BEEF-vdW predicts that 1T-Nb2CS2 (P-3m1) (at 0.5 GPa) has a density of states within about 0.2 eV of the Fermi level of 0.307 states/eV per atom.